formula; symmetry; method; result
Mg2TiO4; Pbam; r2SCAN; "magnitude of the Ti quadrupole coupling constant 11.6 MHz; highest zero-field quadrupole resonance frequency of the Ti nuclei 2.48 MHz"
CsMnSe2O8; C2/m, monoclinic; r2SCAN; splitting between the top valence band and the next same-spin band 1.04 eV